First-principles data

amorphous In-Ga mixed oxide with a molar In-to-Ga ratio of 1:1, O atom (bonded to 1 In and 2 Ga; 2.94 Å from the defect) at an O vacancy holding two H (charge 0; as two H on metals; the missing O was bonded to 2 In and 1 Ga; nearest metals Ga at 1.7 Å, In at 2.2 Å, In at 2.2 Å, In at 3.6 Å and Ga at 3.7 Å)
functional: DFT (r2SCAN)
remark: such values missed their lab check; a learned potential made the glass
C_Q(¹⁷O): 5.24 MHz
asymmetry ηQ of the quadrupole coupling tensor: 0.45

N_O near the a-Al₂O₃/a-InGaZnO₄ interface, at a depth of 2.7 Å in amorphous InGaZnO₄ from interface 2, with 1 Ga, 2 In and 1 Zn nearest neighbors
functional: TASK
remark: one site in one model; a metastable level in HSE06; includes a wider rearrangement of the stack; the same calculation in HSE06 missed its lab check
trap energy ET − EV for the +2/+1 transition, with respect to the a-InGaZnO₄ valence band: 1.33 eV
trap energy ET − EV for the +1/0 transition, with respect to the a-InGaZnO₄ valence band: 1.13 eV